formula & symmetry & method & remark & result & measured \\
\hline
CdN$_{2}$ & #139 & PET-MAD-S 1.6 (machine-learned potential) & without LO-TO splitting & highest zone-center phonon frequency 2450 cm-1 & - \\
ZrSiO4 & P-421m & PBE & - & formation energy -2.86 eV/atom & ZrSiO4 (phase not stated): formation enthalpy -2033.4 kJ/mol (298 K) \\